DFT results

hybrid DFT (HSE06) gives Mg2LaNbO6 (#12) a mean distance from the Mg site to its 5 nearest neighbours of 2.026 Å.